Computed values

tetragonal Mn1 Nb2 Si2 (space group P4/mbm) by DFT (PBEsol) (remark: not the ground state) -> aggregate shear-wave velocity VS 4.141 km s⁻¹, Debye characteristic temperature from elastic data 561.9 K
monoclinic O5 S1 Sr2 (space group C2) by DFT (PBEsol) -> aggregate shear-wave velocity VS 1.769 km s⁻¹, Debye characteristic temperature from elastic data 240.9 K
PtCu4Ni2 (space group P-1) by PET-OMat-S (machine-learned potential) -> aggregate shear-wave velocity VS 2.352 km s⁻¹, Debye characteristic temperature from elastic data 342.7 K
tetragonal Ni4 Pd4 Rh1 (space group I4/mmm) by DFT (PBEsol) -> aggregate shear-wave velocity VS 2.786 km s⁻¹, Debye characteristic temperature from elastic data 397.4 K
monoclinic Al2 Ca2 F2 Ge1 O8 Si1 (space group C2) by PBE0 -> aggregate shear-wave velocity VS 4.479 km s⁻¹, Debye characteristic temperature from elastic data 663.5 K
monoclinic Cs1 F4 In1 K2 (space group Cm) by PET-MAD-S 1.6+D3(BJ) (machine-learned potential) -> aggregate shear-wave velocity VS 1.464 km s⁻¹, Debye characteristic temperature from elastic data 174.4 K
rhombohedral Ta5 W3 (space group R32) by EAM (force field) -> aggregate shear-wave velocity VS 2.270 km s⁻¹, Debye characteristic temperature from elastic data 291.9 K
YSc3GeBiTe2 (space group Pm) by DFT (r2SCAN) -> aggregate shear-wave velocity VS 2.608 km s⁻¹, Debye characteristic temperature from elastic data 290.5 K
Y3RhAlIn2Ge2 (space group Ama2) by PET-OMAD-S (machine-learned potential) -> aggregate shear-wave velocity VS 2.677 km s⁻¹, Debye characteristic temperature from elastic data 322.8 K
orthorhombic Ge1 Ni3 Pd2 Ru1 Si2 (space group Amm2) by PET-OMat-S (machine-learned potential) -> aggregate shear-wave velocity VS 2.700 km s⁻¹, Debye characteristic temperature from elastic data 385.4 K
orthorhombic Br3 Cs1 Cu1 Fr3 (space group Amm2) by PET-MAD-S 1.6 (machine-learned potential) -> aggregate shear-wave velocity VS 0.825 km s⁻¹, Debye characteristic temperature from elastic data 75.34 K
monoclinic Au2 Ba2 Sc2 Se3 Te3 (space group Pm) by PET-MAD-S 1.6 (machine-learned potential) -> aggregate shear-wave velocity VS 1.824 km s⁻¹, Debye characteristic temperature from elastic data 196.7 K
Ba2NbSnO6 (space group Fm-3m) by DFT (PBEsol) -> aggregate shear-wave velocity VS 3.134 km s⁻¹, Debye characteristic temperature from elastic data 424.9 K
hexagonal As1 Fe3 (space group P6_3/mmc) by DFT (PBEsol) -> aggregate shear-wave velocity VS 2.163 km s⁻¹, Debye characteristic temperature from elastic data 322.5 K
monoclinic Al1 As1 Ga2 In1 P3 (space group Pm) by hybrid DFT (HSE06) -> aggregate shear-wave velocity VS 3.322 km s⁻¹, Debye characteristic temperature from elastic data 390.8 K
ZrSiGe (space group Pm) by DFT (PBEsol) -> aggregate shear-wave velocity VS 3.818 km s⁻¹, Debye characteristic temperature from elastic data 488.4 K
tetragonal Co1 Ru1 Sc1 Zr1 (space group P4mm) by DFT (PBEsol) -> aggregate shear-wave velocity VS 2.994 km s⁻¹, Debye characteristic temperature from elastic data 397.2 K
monoclinic Cd2 Hg8 S3 Se1 Te6 (space group Pm) by Stillinger-Weber (force field) -> aggregate shear-wave velocity VS 1.523 km s⁻¹, Debye characteristic temperature from elastic data 163.2 K
perovskite YGaO3 by DFT (PBEsol) -> aggregate shear-wave velocity VS 3.732 km s⁻¹, Debye characteristic temperature from elastic data 559.6 K
monoclinic Cd1 Hg3 Mg4 S2 Se6 (space group Cm) by PET-OMAD-S (machine-learned potential) -> aggregate shear-wave velocity VS 1.576 km s⁻¹, Debye characteristic temperature from elastic data 177.7 K
monoclinic Cs5 F2 H4 K1 (space group C2/m) by DFT (r2SCAN) -> aggregate shear-wave velocity VS 1.528 km s⁻¹, Debye characteristic temperature from elastic data 164.6 K
monoclinic Hf2 Se1 Te1 (space group Pc) by PET-OMat-S (machine-learned potential) -> aggregate shear-wave velocity VS 2.389 km s⁻¹, Debye characteristic temperature from elastic data 284.1 K
orthorhombic As1 Cu4 Hf4 P3 Si2 Sn2 (space group Fmm2) by SevenNet-0 (machine-learned potential) -> aggregate shear-wave velocity VS 2.151 km s⁻¹, Debye characteristic temperature from elastic data 283.3 K
triclinic As1 Ge2 Hg1 P3 Zn1 (space group P1) by DFT (r2SCAN) -> aggregate shear-wave velocity VS 2.841 km s⁻¹, Debye characteristic temperature from elastic data 336.3 K